{"compound": "CaCuO2", "space_group": "P4/mmm", "method": "DFT (r2SCAN)", "a-axis length [angstrom]": 3.843, "lattice parameter c [angstrom]": 3.171, "experiment": "a = 3.85, c = 3.16 Å (tetragonal)"}